Crystal	Symmetry	Case	Functional	Remark	Result
Al3Cu8Ru	P3m1, no. 156	-	r²SCAN	-	unit-cell edge length a 4.112 Å; lattice constant c 10.06 Å
Al3NiPtRh	P4mm, no. 99	neutral Al_{Pt} defect, 24-site supercell, all Δμ = 0 relative to the elemental phases	PBEsol	-	defect formation enthalpy ΔH_f 1.97 eV
Ta8V	I4/mmm, no. 139	Hf_{Ta} defect (14-fold site), site fraction 1/24	r²SCAN	-	N(E) within ~0.4 eV of E_F 1.369 states/eV per atom
(001) MgS8V4 surface	F-43m, no. 216	thickness t = 9.7 Å	HSE06	doubtful: the cells may be in different spin or electronic states, so their differences needn't come from the stated change	largest atomic spin magnetic moment 1.717 μ_B
AuInSc	-	(11-20)-oriented slab, around 9 Å in thickness	HSE06	-	computed band-gap energy 0.00 eV
(110) AlOTi3 surface	Cmcm, no. 63	thickness t = 8.7 Å	r2SCAN+D3(BJ)	-	electron work function 3.54 eV
CaIn7Pd2	I4/mmm, no. 139	neutral Ca_{Pd} defect, 30 atoms/cell	PBEsol	-	N(E) within ~0.4 eV of E_F 0.389 states/eV per atom
AuBaSn	P-6m2, no. 187	-	r²SCAN	doubtful: it relaxed to a cell whose proportions differ from the given one's by over 8%	lowest q = 0 optical phonon frequency ν_opt (minus sign if imaginary) 63.31 cm-1
MnRh2Ti	P4/mmm, no. 123	Ni_{Mn} defect, site fraction 1/8	PBEsol+DMFT	-	largest long-lived d-shell local moment in the paramagnetic state 4.055 μ_B; instantaneous d-shell moment (maximum over sites) 4.141 μ_B
CdI6Pb2	P-31m, no. 162	2D sheet, number of layers: 1	r2SCAN+D3(BJ)	-	CBM depth below vacuum 3.64 eV
Al5As4N	Cm, no. 8	-	r²SCAN	doubtful	CBM effective mass 0.18 m_e
Al2Ca3Ga4	C2/m, no. 12	neutral C_{i} defect, 27-site supercell, all Δμ = 0 relative to the elemental phases	r2SCAN+SOC	doubtful: it includes the strain energy of another functional's geometry	defect formation enthalpy ΔH_f 1.62 eV
BaMgAu2Zn2	P-3m1	(10-10) surface, 15.6 Å film	r²SCAN	-	E_surf 0.98 J m-2
BaSrZn2Sn2	P-3m1	(11-20) surface, 9.2 Å film	r²SCAN	doubtful: the cells may differ in a second way, such as a distortion that only some of them made, so their differences needn't come from the stated change	valence band maximum below the vacuum level 3.21 eV
Hf2TaRu	P4/mmm	(110) surface, 11.3 Å film	r²SCAN	-	electron work function 4.27 eV
Br2Cl4Cs2Zr	C2/m, no. 12	-	PBEsol	-	computed band-gap energy 3.19 eV
LiUFe4P4	Cmmm	S substituting for P (site 1 of 2), 25% S	PBEsol+SOC	-	N(E) within ~0.4 eV of E_F 0.886 states/eV per atom
BiO4Ru	P21/c, no. 14	-	r²SCAN	without LO-TO splitting	highest phonon wavenumber at q = 0 (without LO–TO splitting) 657 cm-1
AgHS	Aem2	-	r2SCAN+rVV10	doubtful: it includes the strain energy of another functional's geometry	formation energy from the elements -0.16 eV per atom
LiMgRh2Zn2	P1, no. 1	-	HSE06	doubtful: it includes the strain energy of another functional's geometry	energy of mixing ΔE_mix (reference states: MgRhZn and LiRhZn, both in space group Amm2) 0.166 meV/atom
Ga4N6ScY	C2/m, no. 12	-	PET-MAD-S 1.6 (machine-learned potential)	-	Debye temperature (elastic) 619.5 K
Fe4Mn2Ni5Pd	P2/m, no. 10	Re_{Mn} defect, site fraction 1/4	r²SCAN	doubtful	substitution energy 1.33 eV
AlGa2In2N5	C2, no. 5	-	PBEsol	-	lowest q = 0 optical phonon frequency ν_opt (minus sign if imaginary) 140.2 cm-1
Ca4Ge3Mg4Si	I4mm, no. 107	-	evGW0@r2SCAN	-	computed band-gap energy 0.64 eV